TiNbRhIr intermetallic (I-4m2, #119)
functional: DFT-r2SCAN
V/N: 15.4 Å3/atom

Cs2HgAlBr5 (cesium mercury aluminum bromide) (I4mm, #107)
functional: r2SCAN+rVV10
V/N: 33.7 Å3/atom